Calculated properties

*SiHBr → *SiBr + *H over Mo(321)
functional: RPBE//rev-vdW-DF2
remark: not checked against measurements
ΔE_rxn (species adsorbed separately): 0.04 eV

the reaction SiOH* → OH* + Si* on Si-terminated tetragonal MoSi2(112)
functional: optB88-vdW//rev-vdW-DF2
remark: not checked against measurements; the surface itself rearranges
ΔE_rxn (species adsorbed separately): -0.58 eV

amorphous Si3N4, surface groups: 4.3 NH2/nm² + 4.3 NH/nm², reaction [C6H5S]* + Mo(CO)6 → [C6H5S]Mo(CO)5* + CO at a full inhibitor layer of benzenethiol (bound by PhSH + NH2* → C6H5S* + NH3; 3.4 per nm²), in-plane cell area 1.16 nm²
functional: HSE06-D3(BJ)//r2SCAN+rVV10
remark: not checked against measurements; its edge-sharing tetrahedra may be unusually reactive; one patch of a glass that a learned potential made; the separated products may be too high; the slab has a lower form
E(separated products) − E(separated reactants): 1.68 eV

ring opening of adsorbed cyclo[CH(O)CHCHCHCH] to CHCHCHCHCHO* on Cu(111)
functional: optB88-vdW//rev-vdW-DF2
remark: not checked against measurements
ΔE_rxn (species adsorbed separately): 0.16 eV

elementary step *NO → *N + *O on the Ni/Si-terminated (111) surface of NiSi
functional: rev-vdW-DF2
remark: not checked against measurements
ΔE_rxn (species adsorbed separately): -2.54 eV

the reaction AlH(CH3)2I* → Al(CH3)2I* + H* on Al-terminated θ-CuAl2(001)
functional: optB88-vdW//rev-vdW-DF2
remark: this method puts whole depositions too far uphill
ΔE_rxn (species adsorbed separately): 0.20 eV

the reaction SiHF* → SiF* + H* on Si-terminated C49-TiSi2(021) (axes a < c < b)
functional: rev-vdW-DF2
remark: not checked against measurements
ΔE_rxn (species adsorbed separately): -0.49 eV

Re(0001) with a terrace Cl coverage of 5.7 nm⁻², etch step *ReCl2 + *Cl → ReCl3(g) (the Re is an adatom, and takes Cl from the terrace), 1.05 nm² slab cell
functional: r2SCAN+rVV10
remark: not checked against measurements
ΔE_rxn (to adsorbed products): 0.64 eV
reaction energy, final state the adsorbed product in its most stable form found: 0.58 eV

reaction Ni(acac)* + O* → Ni(CH3C(O)CHC(CH2)O)* + OH* on Ni(111), acac: acetylacetonate
functional: optB88-vdW//rev-vdW-DF2
remark: this method puts whole depositions too far uphill
ΔE_rxn (species adsorbed separately): 0.02 eV

amorphous SiO2 with 4.1 OH per nm², reaction O-[C4H12NSi]* + Mo(NtBu)2(NMe2)2 → O-Mo(NtBu)2(NMe2)* + [C4H12NSi]NMe2 (Mo(NtBu)2(NMe2)2 = bis(tert-butylimido)bis(dimethylamido)molybdenum) at a full inhibitor layer of bis(dimethylamino)dimethylsilane (bound by SiMe2(NMe2)2 + H* → SiC4H12N* + C2H7N; 2.1 per nm²), 1.45 nm² cell
functional: HSE06-D3(BJ)//r2SCAN+rVV10
remark: not checked against measurements; one patch of a glass that a learned potential made; the slab has a lower form
reaction energy with the products still adsorbed, referenced to the separated reactants: 0.67 eV
E(separated products) − E(separated reactants): 0.11 eV

(0001) face of 4H-SiC with a single hydrogen atom on every outermost silicon, reaction Si-H* + Hf(NMe2)4 → Si-Hf(NMe2)3* + HNMe2 (Hf(NMe2)4 = tetrakis(dimethylamido)hafnium), in-plane cell area 0.98 nm²
functional: ωB97M-V//r2SCAN+rVV10
remark: not checked against measurements; on the hexagonally stacked one of this polytype's two terraces
E(separated products) − E(separated reactants): 0.16 eV

cyclo[CH(O)CHCHCHCHCH]_ads → cyclo[CCHCH(O)CHCHCH]_ads + H_ads at the rhodium (211) surface
functional: optB88-vdW//rev-vdW-DF2
remark: not checked against measurements
ΔE_rxn (species adsorbed separately): 0.47 eV

reaction WH* + H* → W* + H2* on W(110)
functional: RPBE//rev-vdW-DF2
remark: this method puts whole depositions too far uphill
ΔE_rxn (species adsorbed separately): 0.74 eV

surface reaction WOF4(ads) + SiCl3(ads) → WOF3(ads) + SiCl3F(ads) on Si-terminated tetragonal WSi2(112)
functional: r2SCAN+rVV10//rev-vdW-DF2
remark: this method puts whole depositions too far uphill
ΔE_rxn (species adsorbed separately): -1.40 eV

Ge(001)-(2×1) with all other surface sites capped by Cl, reaction BH3(g) → BH2* + H* (dissociative adsorption) at the two atoms of one dimer (bare Ge and bare Ge), in-plane supercell area 2.56 nm²
functional: r2SCAN+rVV10
remark: not checked against measurements; other bonds change too
overall reaction energy, from the separated reactants to the product: -1.71 eV

reaction Ni(CH2CHCH2)(Cp)* → Ni(CH2CHCH)(Cp)* + H* on Si-terminated NiSi2(111)
functional: RPBE//rev-vdW-DF2
remark: this method puts whole depositions too far uphill
ΔE_rxn (species adsorbed separately): -0.18 eV

otherwise clean (10-10)-oriented GaN surface, reaction H* + H* → H2(g) (recombinative desorption) at two top atoms that surface each other across a trough (Ga-H and N-H), in-plane supercell area 1.32 nm²
functional: ωB97M-V//r2SCAN+rVV10
remark: not checked against measurements
reaction energy with products at infinite separation: 1.52 eV
reaction energy with products still adsorbed: 1.34 eV
desorption energy of the volatile product: 0.18 eV

glassy Al2O3, reaction Al-O + H2S → Al-SH + H-O of one molecule with one Al-O bond, one bond chosen for a low-lying TS, d(Al–O) = 1.77 Å, ∠Al–O–Al = 91° and 138° from this bond, 4 O on the attacked Al, 3 Al on the leaving O
functional: r2SCAN+rVV10
remark: this method missed its lab check on reaction energies; a learned potential made the glass; other bonds change too; the search is unsure in glasses with a metal; the attacked bond doesn't fully break
overall reaction energy from the free gas molecule and guest-free glass to the product (negative if downhill): 0.42 eV

reaction Co(EtCp)2* + H* → Co(EtCp)* + EtCpH* on Si-terminated CoSi2(111), EtCpH: 1-ethylcyclopentadiene
functional: RPBE//rev-vdW-DF2
remark: this method puts whole depositions too far uphill
ΔE_rxn (species adsorbed separately): -0.52 eV

*NHN → *NH + *N over Ru(0001)
functional: optB88-vdW//rev-vdW-DF2
remark: not checked against measurements
ΔE_rxn (species adsorbed separately): -2.28 eV

the reaction SiF3* → SiF2* + F* on Si-terminated MnP-type RhSi(011) (axes b < a < c)
functional: RPBE//rev-vdW-DF2
remark: not checked against measurements
ΔE_rxn (species adsorbed separately): -0.42 eV

Si(001)-(2×1)-H surface, reaction BH3(g) + H* → BH2* + H2(g) (exchange with a surface group; the two bonds swap partners) at a surface Ge atom next to Si, in-plane supercell area 2.36 nm²
functional: RPBE//r2SCAN+rVV10
remark: not checked against measurements
E(separated products) − E(separated reactants): 0.05 eV

hydrogenated amorphous silicon carbonitride (SiCN:H) with 39% H (modelled as Si36N22C28H54), reaction Si-C + H2S → Si-SH + H-C of one molecule with one Si-C bond, mean over 3 typical bonds
functional: r2SCAN+rVV10
remark: this method missed its lab check on reaction energies; the glass is a bond-switching model; many such bonds gave no path
overall reaction energy from the free gas molecule and guest-free glass to the product (negative if downhill): 1.34 eV

clean Si(001)-2×1, strained by −3.0% in its plane, with its top layer of Sb, reaction 2 Sb (top layer) → Sb2(g) + a dimer vacancy (desorption of a group V dimer) at the two atoms of one dimer (bare Sb and bare Sb), in-plane supercell area 2.22 nm²
functional: RPBE//r2SCAN+rVV10
remark: not checked against measurements; for the first to leave a perfect terrace
reaction energy with products at infinite separation: 1.85 eV
reaction energy with products still adsorbed: 1.86 eV
desorption energy of the volatile product: -0.01 eV

surface reaction cyclo[CH2CH2CH2CH2CH]* → cyclo[CH2CH2CH2CHCH]* + H* over the Si-terminated (10-12) plane of TaSi2
functional: RPBE//rev-vdW-DF2
remark: not checked against measurements
ΔE_rxn (species adsorbed separately): 0.44 eV

amorphous Si2N2O with 1.7 NH2, 3.4 OH and 3.4 NH per nm², etch step (*NH)2(*O)SiF + HF(g) → (*NH)(*O)SiF2 + *NH2 (HF breaking the Si-N back bond), at the Si that starts bonded to F at 1.59, O at 1.64, N at 1.69 and N at 1.71 Å, whose 1.71 Å bond breaks, 1.18 nm² cell
functional: HSE06-D3(BJ)//r2SCAN+rVV10
remark: not checked against measurements; its edge-sharing tetrahedra may be unusually reactive; one patch of a glass that a learned potential made; one site of one small amorphous model; the surface is metastable, as it has a lower form
energy of the product state with respect to the non-interacting reactants: -1.12 eV

OSG network (SiCOH) of composition Si30C10O55H30 with a third as many CH3 groups as silicon atoms, reaction Si-CH3 + NH3 → Si-NH2 + CH4 of one molecule with one Si-CH3 bond, attack on Si bonded to 3 O and 1 C, cleaving one 1.83 Å bond to C that carries 3 H and 1 Si, at 110°, 111° and 112° to that bond, site chosen for low TS energy
functional: rev-vdW-DF2 on r2SCAN+rVV10 geometries
remark: the same calculation in r2SCAN+rVV10 missed its lab check on reaction energies; the glass is a bond-switching model
reaction energy (relative to the gas-phase molecule and pristine glass, by-product in the gas phase, negative if exothermic): -0.73 eV

the reaction Ti(N(CH3)2)3(NH2)(Cp)* + H* → Ti(N(CH3)2)2(NH2)(Cp)* + HN(CH3)2* on N/Ti-terminated TiN(100)
functional: RPBE//rev-vdW-DF2
remark: this method puts whole depositions too far uphill
ΔE_rxn (species adsorbed separately): -1.67 eV

Ir(111) with 1.0 F per nm² on its terrace, etch step *IrF5 + *F → IrF6(g) (the Ir is an adatom, and takes F from the terrace), 1.02 nm² cell
functional: r2SCAN+rVV10
remark: not checked against measurements
reaction energy, final state the adsorbed product in its most stable form found: 0.69 eV

cleavage of adsorbed CCC into C2* and C* at the PtSi(011) surface terminated by Si atoms (Miller indices for b < a < c)
functional: RPBE//rev-vdW-DF2
remark: not checked against measurements; the surface itself rearranges
ΔE_rxn (species adsorbed separately): 1.64 eV

bond scission of adsorbed Ta(C2H4)Br4 that gives TaBr4* and C2H4* on the Al-terminated (110) surface of Al3Ta
functional: optB88-vdW//rev-vdW-DF2
remark: this method puts whole depositions too far uphill
ΔE_rxn (species adsorbed separately): -0.63 eV

a-HfO2 with a surface OH coverage of 6.7 per nm², reaction O-H* + Hf(NEtMe)4 → O-Hf(NEtMe)3* + HNEtMe (Hf(NEtMe)4 = tetrakis(ethylmethylamido)hafnium) at a full inhibitor layer of (dimethylamino)trimethylsilane (bound by SiMe3(NMe2) + H* → SiC3H9* + C2H7N; 2.5 per nm²), less one molecule per cell,, in-plane cell area 1.19 nm²
functional: ωB97M-V//r2SCAN+rVV10
remark: not checked against measurements; one patch of a glass that a learned potential made
reaction energy with the products still adsorbed, referenced to the separated reactants: -2.02 eV
E(separated products) − E(separated reactants): -2.21 eV